Formula & Space group & Case & Functional & Remark & E_f [eV atom⁻¹] & experiment \\
\hline
K5AgSe3 & P-62m & - & revPBE+D3(BJ) & - & -0.84 & - \\
La₂ScRuO₆ & Fm3̄m & - & GGA-PBE & doubtful: it includes the strain energy of another functional's geometry & -2.65 & - \\
HfSiC₂ & P6₃mc & - & MACE-MPA-0 (machine-learned potential) & - & 0.06 & - \\
Sr₂TiRuO₆ & I4/m & - & SevenNet-0 (machine-learned potential) & - & -2.50 & - \\
WAg & Cmmm & - & GGA-PBEsol & - & 0.64 & - \\
ordered Ga₁.₅Al₀.₅NP & Cm & - & GGA-PBEsol & - & -0.41 & - \\
ordered CdS₀.₆Se₀.₄ & I4̄m2 & - & PET-OMat-S (machine-learned potential) & - & -0.63 & - \\
VMoSe₄ & P2₁/m & - & rev-vdW-DF2 & doubtful: it includes the strain energy of another functional's geometry & -0.63 & - \\
nickeline (nickel arsenide) & P6₃/mmc & input structure in space group P63/mmc & GGA-PBEsol & - & -0.33 & formation enthalpy -72 kJ/mol (hexagonal, 298 K) \\
HfTi₂VO₈ & Pm & - & BLYP & doubtful: it includes the strain energy of another functional's geometry & -3.14 & - \\
Ir₃NiSi₈ & Pmmm & - & GGA-PBE & doubtful: it includes the strain energy of another functional's geometry & -0.47 & - \\
In₂GaSb₂P & Imm2 & - & WC & - & -0.09 & - \\
RuCo3Ni & R3m & - & LDA & doubtful: it includes the strain energy of another functional's geometry & 0.17 & - \\
SrAl₂NbO₆ & R32 & - & GGA-PBEsol & - & -2.72 & - \\
ordered BaZr₀.₅Ti₀.₅O₃ & P4mm & - & GGA-PBE & - & -3.18 & - \\
HfWN₂ & P6̄m2 & - & GGA-PBEsol & - & -1.00 & - \\
BaSc₂ZrS₄ & C2/m & - & GGA-PBEsol & doubtful: it includes the strain energy of another functional's geometry & -1.83 & - \\
HfSi2GeO8 & P-1 & - & LDA & doubtful: it includes the strain energy of another functional's geometry & -2.90 & - \\
ZrTe5 & Cmcm & - & PET-OMAD-S (machine-learned potential) & doubtful: it includes the strain energy of another functional's geometry & -0.50 & - \\
CdZnSnO4 & Pmma & - & vdW-DF-cx & - & -1.55 & - \\
ordered In₀.₂₅Ga₀.₂₅Al₀.₅P & Pmm2 & - & LDA & - & -0.47 & - \\
Pd6Ge2Si & P-6 & - & BLYP & doubtful: it includes the strain energy of another functional's geometry & -0.38 & - \\
ordered Ga₀.₅Al₀.₅N & P3m1 & P3m1 ordering, 38% unlike pairs & GGA-PBEsol & - & -1.07 & - \\
CaBi2Pb & P4/mmm & - & WC & - & -0.43 & - \\